Computed values

r²SCAN+U run on Cr8Sc7LaTe8O48 [P-1, No. 2] finished: ΔH_f = -2.3 eV atom⁻¹
r²SCAN run on Cu4La3Ge4 [Immm, No. 71] finished: magnetization M = 0.0 μB per atom
r²SCAN+rVV10 run on K2Ag2SnTe4 [Fmm2] finished: K_0 = 26 GPa
r²SCAN+rVV10 run on brannerite-type V2CdO6 finished: magnetization M = 0.0 μB per atom
r²SCAN run on Sc2C [P-3m1, No. 164] finished: modulus of rigidity = 35 GPa, modulus of elasticity = 91 GPa
HSE06+D3 run on Ga2SiSe [I-42d] finished: computed lowest direct bandgap = 2.00 eV, computed band gap with SOC = 1.72 eV, density = 4.56 g/cc, E_compound − E_competing phases = 54 meV/atom
HSEsol run on bromellite (BeO) finished: computed lowest direct bandgap = 9.68 eV, density = 3.09 g/cc [experiment: band gap = 10.6 eV, density = 3.01 g/cm³ (wurtzite, X-ray density)]
a search for surface states (r²SCAN) run on USrBa2O6 [R-3, No. 148] (remark: may differ on a face or cut of like energy) finished: surface band gap (semilocal DFT) = 1.97 eV
r²SCAN run on CuCo3Dy3(021) surface [Cmcm, No. 63] finished: r²SCAN adsorption energy of H2O = -1.04 eV, r²SCAN adsorption energy of NH3 = -0.98 eV, r2SCAN adsorption energy difference (H2O minus NH3) = -0.054 eV
r²SCAN run on Ta4BS5 [C2/m] finished: computed energy band gap = 0.0 eV
r²SCAN run on Cu2ScTe3 [C2/m] finished: volume per atom = 25 Å^3/atom
r²SCAN+U run on Ni5ZrO4(BO3)2 [Pmc21] finished: density = 5.27 g/cc, E_compound − E_competing phases = 51 meV/atom
r²SCAN+rVV10 run on CuBa2O2I(001) surface [P21/m, No. 11] finished: ionization energy = 4.0 eV
r²SCAN run on FeLaGe [P-1, No. 2] finished: highest magnetic moment on any atom = 2.42 μB, magnetization = 0.00 T, abs((N_↑ − N_↓)/(N_↑ + N_↓)) at E_F = 0.00 %, energy of the lowest non-ferromagnetic order relative to the ferromagnetic state = -7 meV per magnetic atom
HSE06 run on Sn16PbCd7Be8P32 [P-4, No. 81] finished: density = 4.53 g/cc, E_compound − E_competing phases = 63 meV/atom
r²SCAN+rVV10 run on VSe5 [C2/m] finished: volume per atom = 24 Å^3/atom
r²SCAN run on La2Ni4ZnSi3 [P-4m2], (112) surface (remark: on (112), O next to La, H to La, Ni and Zn) finished: final-state energy for H2O dissociation onto adjacent sites (r2SCAN) = -1.35 eV
r²SCAN run on TlO2H [Pmn21, No. 31] finished: computed lowest direct bandgap = 0.42 eV
r²SCAN run on Li2Mg6Al [Fmmm] finished: volume per atom = 20 Å^3/atom
HSE06 run on CdHg3Te4 [P-43m, No. 215] finished: computed lowest direct bandgap = 0.27 eV, computed band gap with SOC = 0.00 eV
GGA-PBEsol run on PtZn15O16 [Cm, No. 8] finished: K_0 = 140 GPa
r²SCAN+rVV10 run on ScSbTe3 [Pnma, No. 62], neutral Te monovacancy (V_Te) finished: net magnetic moment of the vacancy supercell relative to the pristine supercell = 0.00 μB
r²SCAN run on InNi2Ho2 [P4/mbm, No. 127] finished: density = 9.68 g/cc, E_compound − E_competing phases = 29 meV/atom, density of states at the Fermi energy = 0.57 per eV per atom
r²SCAN run on LuLaO2(10-14) surface [R-3m, No. 166] (remark: on (10−14), next to La and Lu) finished: final-state energy for H2 dissociation onto adjacent sites (r2SCAN) = -1.33 eV
the study of a molecule's splitting in DFT (r²SCAN, on a path from the gas that only a learned potential relaxed) run on W2Nb2Ta(001) surface [I4/mmm, No. 139] (remark: on (001)) finished: dissociative adsorption barrier of gas-phase H2 (r2SCAN) = 0 eV
r²SCAN run on AuPt [R-3m, No. 166] finished: particle elongation (Gibbs–Wulff construction) = 1, equilibrium crystal shape (ECS) flatness = 1.027, mean specific surface energy of the Wulff polyhedron = 1.33 J/m², energy of formation of a 5 nm nanocrystal = 0.198 eV atom⁻¹, Wadell sphericity of the Wulff polyhedron = 0.93
r²SCAN run on Ca4TbO10B3 [Cm, No. 8] (remark: 4f moments left out) finished: magnetization M = 0.0 μB per atom
r²SCAN run on TiO5S [Pnma, No. 62] finished: ΔH_f = -2.2 eV atom⁻¹ [experiment: TiO5S (phase not stated): formation enthalpy = -1637 kJ/mol, or -2.4238 eV/atom (298 K)]
r²SCAN run on MnSiB [P21/m, No. 11] (remark: the magnetic order is undecided) finished: highest magnetic moment on any atom = 0.58 μB, magnetization = 0.00 T, abs((N_↑ − N_↓)/(N_↑ + N_↓)) at E_F = 0.00 %, energy of the lowest non-ferromagnetic order relative to the ferromagnetic state = -4 meV per magnetic atom
r²SCAN+rVV10 run on V2TaC(010) surface [Cmcm, No. 63] finished: specific surface energy = 3.1 J/m²
r²SCAN run on zinc-blende GeSi(210) surface [F-43m, No. 216] finished: specific surface energy = 1.4 J/m²
r²SCAN run on ZnNi3Ho4 [Pmm2, No. 25] finished: density = 9.35 g/cc, E_compound − E_competing phases = 11 meV/atom, density of states at the Fermi energy = 0.60 per eV per atom